r2SCAN predicts that Zr2CSb (R-3m) has a band centre from the Fermi level (filled shells, Sb 5p) of -3.27 eV. r2SCAN predicts that Mn$_4$GeSe$_8$ (F$\bar{4}$3m) has a band centre from the Fermi level (filled shells, Se 4p) of -3.38 eV.